{"compound": "orthorhombic GaAsO₃", "space_group": "Pcca, #54", "method": "r²SCAN", "average QTAIM atomic volume of Ga [Å3]": 8.5, "average QTAIM atomic volume of As [Å3]": 13.9, "average QTAIM atomic volume of O [Å3]": 13.6}
{"compound": "tetragonal Mg₂ZnGa", "space_group": "P4/mmm, #123", "method": "r²SCAN", "reflectivity for light of wavelength 450 nm [%]": 70, "reflectivity for light of wavelength 550 nm [%]": 75, "reflectivity for light of wavelength 633 nm [%]": 91, "reflectivity for light of wavelength 650 nm [%]": 91}
{"compound": "(N2H6)(AsF3)F2", "space_group": "Ama2", "method": "r2SCAN+rVV10", "electron band mass [m_0]": 1.50}
{"compound": "monoclinic BiPaS₄", "space_group": "P2/m, #10", "method": "r2SCAN+rVV10 shifted to the HSE06 gap", "static refractive index n(0)": 2.74, "optical dielectric constant": 7.50, "n at 589 nm": 3.00, "Δn (long-wavelength limit)": 0.512, "refractive-index anisotropy at 589 nm": 0.676, "photon energy at which the direct absorption coefficient reaches 1 μm⁻¹ [eV]": 2.79}